First-principles data

MgZn3TeS3 [P3m1] / HSE / theoretical direct gap Eg^dir 1.50 eV / theoretical band gap with SOC 1.18 eV
SrCoGe3 [No. 107] / r²SCAN / average volume per atom 18.8 Å^3/atom
Hf3NbGaGe7 [No. 44] / r²SCAN / magnetic moment 0.00 μB per atom
LaBiO2I2 [No. 99] / r²SCAN+D4 / mass density 6.79 g/cm3 / energy above the lowest-energy combination of other phases 21 meV per atom